* O-covered TiN(111) (1 ML O in the sites the next N layer would occupy), 1/3 of the O carrying H, reaction O-H* + Hf(MeCp)2Me(OMe) → O-Hf(MeCp)2Me* + MeOH (Hf(MeCp)2Me(OMe) = methoxo(methyl)bis(methylcyclopentadienyl)hafnium), cell footprint 1.62 nm²: rev-vdW-DF2//r²SCAN+rVV10 (remark: not checked against measurements) reaction energy from the separated reactants to the adsorbed products -0.35 eV, ΔE, separated reactants → separated products 0.40 eV, overall energy change from isolated reactants to isolated products (with annealing of the surface) 0.18 eV, energy required to desorb the gaseous product 0.74 eV
* a-HfO2 (6.7 OH/nm²), reaction SiMe3(NHSiMe3) → SiMe3* + NHSiMe3* (with one of the surface's OH pulled off it and onto the Si, so that the unit has no bond to the surface; SiMe3(NHSiMe3) = hexamethyldisilazane), cell footprint 1.19 nm²: r²SCAN+rVV10 (remark: one patch of a glass that a learned potential made) d_TS(Si–O) of the bond formed in the reaction 1.77 angstrom, d_TS(N–Hf) of the bond formed in the reaction 2.22 angstrom, Si–N separation at the saddle point for the bond that breaks 2.44 angstrom, lower bound for the imaginary normal-mode frequency of the first-order saddle point 108 cm-1
* bare Ru(0001), reaction Ir(MeCp)(chd) → Ir(MeCp)* + chd* (Ir(MeCp)(chd) = (1,3-cyclohexadiene)(methylcyclopentadienyl)iridium), 1.01 nm² cell, gas at 10 Pa: transition-state theory on optB88-vdW//r²SCAN+rVV10 (remark: r2SCAN+rVV10 missed its lab check on sticking probabilities; crowded by its periodic images; the adsorbed molecule has a nearly broken bond; the saddle covers only part of the step; with estimated vibrations) log10 of the site-normalized net reaction rate in s⁻¹ at 150 °C, with competing channels neglected 0.4, log10 of the site-normalized net reaction rate in s⁻¹ at 250 °C, with competing channels neglected 3.0, log10 of the site-normalized net reaction rate in s⁻¹ at 350 °C, with competing channels neglected 4.0, log10 of the site-normalized net reaction rate in s⁻¹ at 450 °C, with competing channels neglected 4.0
* W(110) surface covered by half a monolayer of oxygen on triply coordinated sites in a (2×1) pattern, reaction MoCl5 → MoCl4* + Cl* at a full inhibitor layer of (dimethylamino)trimethylsilane (bound by SiMe3(NMe2) → SiC3H9* + C2H6N*; 1.2 per nm²), 1.70 nm² supercell, gas pressure 10 Pa: transition-state theory on rev-vdW-DF2//r²SCAN+rVV10 (remark: not checked against measurements; its electronic state is in doubt; the product can fall back, so it assumes a further step that takes 1 s; with estimated vibrations) log10 of the site-normalized net reaction rate in s⁻¹ at 250 °C, with competing channels neglected 4.1, log10 of the site-normalized net reaction rate in s⁻¹ at 400 °C, with competing channels neglected 1.8, log10 of the site-normalized net reaction rate in s⁻¹ at 550 °C, with competing channels neglected -1.0
* clean Cu(111) surface, reaction [C7H8N]* + HfCl4 → Cl* + [C7H8N]HfCl3 at a full inhibitor layer of p-toluidine (bound by toluidine → C7H8N* + ½ H2; 4.0 per nm²), less one molecule per cell,, cell footprint 1.48 nm²: r²SCAN+rVV10 (remark: not checked against measurements) ΔE, separated reactants → separated products 0.27 eV
* a-SiO2 (4.1 OH/nm²), bis(N,N'-diisopropylacetamidinato)manganese adsorbed on a full inhibitor layer of (dimethylamino)trimethylsilane (bound by SiMe3(NMe2) + H* → SiC3H9* + C2H7N; 2.8 per nm²), cell footprint 1.45 nm²: r²SCAN+rVV10 (remark: one patch of a glass that a learned potential made; the slab has a lower form) d(N_mol···H_inh), shortest 2.44 angstrom, height of the precursor's Mn relative to the undisturbed layer's topmost non-H atom 2.5 angstrom, Bader net charge of the adsorbate 0.02 e
* wz-CoO(0001) with 5.7 bridging OH nm⁻², as a model of the native oxide on cobalt, reaction Ru(tmm)(CO)3 → Ru(tmm)(CO)2* + CO (Ru(tmm)(CO)3 = tricarbonyl(trimethylenemethane)ruthenium) at a full inhibitor layer of butanethiol (bound by BuSH + OH* → C4H9S* + H2O; 5.7 per nm²), 1.40 nm² supercell, gas pressure 10 Pa: transition-state theory on rev-vdW-DF2//r²SCAN+rVV10 (remark: not checked against measurements; a structure isn't fully relaxed; from a constrained structure, not a true saddle; this method nearly closes the oxide's gap; with estimated vibrations) log10 of the forward rate constant from the adsorbed state (s⁻¹) at 250 °C -59.1